## reaction Rh(hfac)(CO)2* → Rh(CO)2* + hfac* on Rh(111) precovered with 10.2 Si per nm², 1.57 nm² cell, hfac: hexafluoroacetylacetonate
r2SCAN+rVV10//rev-vdW-DF2 results
remark: the same calculation in rev-vdW-DF2 missed its lab check on clean surfaces' barriers; the surface itself rearranges; the slab's lower magnetic state isn't used
activation barrier from the adsorbed reactant: 0.27 eV